Calculated properties

Ni₂CoRu [No. 44] was studied in DFT (PBEsol), where its density of states within about 0.2 eV of the Fermi level equals 1.500 states/eV per atom, its mean Fermi velocity equals 2.192 10⁵ m/s, its spin polarisation near the Fermi level equals -11.27 % and its largest spin moment on one atom equals 1.520 μB. hcp aluminium [No. 194] (+0.8% [0001] uniaxial strain) was studied in DFT (PBEsol), where its density of states within about 0.2 eV of the Fermi level equals 0.426 states/eV per atom and its mean Fermi velocity equals 14.65 10⁵ m/s.